Calculated properties

crystal  space group  lab value  method  lattice constant a [Å]
thiospinel zinc thiochromite  -  a = 9.94 Å (H1_1 (spinel type), diffraction)  SCAN  9.980
Tl2O3  Ia-3  a = 10.52 Å (avicennite, bixbyite type)  LAK  10.747